{"formula": "Hf2Ti4ZnAl", "sg": "I4/mmm", "xc": "r²SCAN", "total magnetic moment per atom [μB per atom]": 0.0}
{"formula": "Cs2SnGeCl6", "sg": "Fm-3m", "xc": "r²SCAN with spin-orbit coupling", "Eg (r2SCAN+SOC) [eV]": 0.59}
{"formula": "barium manganese sulfide (BaMn₃S₄)", "sg": "P2, no. 3", "xc": "r²SCAN", "bipolar splitting [eV]": 0.32}
{"formula": "sodium aluminum antimonide (Na₃Al₃Sb₄)", "sg": "I-43d, no. 220", "xc": "HSE06", "theoretical direct band gap [eV]": 1.15}
{"formula": "NaCuSc2S4", "sg": "Cmcm", "xc": "r²SCAN+rVV10", "heat of formation [eV per atom]": -1.8}
{"formula": "potassium vanadium fluoride (KVF₃)", "sg": "Cmc2₁, no. 36", "xc": "r²SCAN+U", "heat of formation [eV per atom]": -3.0}
{"formula": "AlOCl", "sg": "F-43m", "experiment": "AlOCl (Pmmn): density = 2.6 g/cm³ (powder, X-ray density, X-ray diffraction)", "xc": "PBE", "crystallographic density Dx [g/cm^3]": 2.71, "E_compound − E_competing phases [meV per atom]": 306, "E_coh per atom [eV per atom]": 4.72}
{"formula": "PbMn₂O₃(CO₃)", "sg": "R-3, no. 148", "xc": "r²SCAN+rVV10", "crystallographic density Dx [g/cm^3]": 5.22, "E_compound − E_competing phases [meV per atom]": 135, "E_coh per atom [eV per atom]": 5.17}